Calculated properties

CdMn7O12 (space group Im-3)
functional: DFT-r2SCAN
ρ_calc: 5.75 g/cm³
formation energy ΔEcp relative to the most competing phases: 22 meV/atom
cohesive energy Ec: 4.87 eV atom⁻¹
N(EF): 0.13 per eV per atom

orthorhombic CaMoO3
functional: r²SCAN+U+rVV10
calculated energy band gap: 1.25 eV

Rb3(CO3)F (space group R-3c)
functional: r²SCAN+rVV10
formation energy from the elements: -2.17 eV atom⁻¹

CaGe3Pd (space group I4mm)
functional: DFT-r2SCAN
total magnetic moment per atom: 0.00 Bohr magnetons per atom